First-principles data

With r²SCAN, we obtain for CaNpZr2O8 in Cmmm a nearest neighbours (Np–O) of 2.03 Å, a nearest neighbours (Zr–O) of 2.05 Å and a nearest neighbours (Ca–O) of 2.27 Å.
With r2SCAN+rVV10, we obtain for Fr2PdS2 in Immm a nearest neighbours (Pd–S) of 2.40 Å and a nearest neighbours (Fr–S) of 3.56 Å.
With r²SCAN, we obtain for Sc6Pt5Ga in P2/m a nearest neighbours (Sc–Pt) of 2.70 Å and a nearest neighbours (Sc–Ga) of 2.88 Å.
Calculations on MgCo3Al2 in P4/mmm with r²SCAN yield a nearest neighbours (Co–Al) of 2.42 Å and a nearest neighbours (Mg–Co) of 2.60 Å.
Calculations on ThFe2Al10 in Cmcm with r²SCAN yield a nearest neighbours (Fe–Al) of 2.53 Å, a nearest neighbours (Al–Al) of 2.58 Å and a nearest neighbours (Th–Al) of 3.13 Å.
Calculations on La2Fe3CoSi4 in P-4m2 with r²SCAN yield a nearest neighbours (Co–Si) of 2.33 Å, a nearest neighbours (Fe–Si) of 2.33 Å and a nearest neighbours (La–Si) of 3.18 Å.
Calculations on LaPt2Au3 in P6/mmm with r²SCAN yield a nearest neighbours (Au–Au) of 2.75 Å, a nearest neighbours (Pt–Au) of 2.79 Å and a nearest neighbours (La–Pt) of 3.18 Å.
Calculations on Y3MgAg2 in P4/mmm with r²SCAN yield a nearest neighbours (Y–Ag) of 3.10 Å and a nearest neighbours (Y–Mg) of 3.31 Å.